DFT results

## SnCSi₆ (Pm)
PW91 results
remark: doubtful: it includes the strain energy of another functional's geometry
energy of mixing from SnSi3 and CSi3 in the P3m1 structure: 22.95 meV/atom